{"formula": "La2TiFeO6", "sg": "R-3, #148", "case": "-1% (0001) biaxial strain", "xc": "DFT-PBE", "net spin moment [μ_B/atom]": 0.40}
{"formula": "La2FeAlO6", "sg": "P4/mmm, #123", "xc": "LDA+U", "average DOS within approximately ±0.2 eV of the Fermi level [states/eV per atom]": 0.038, "spin polarisation in the vicinity of the Fermi level [%]": -6.01}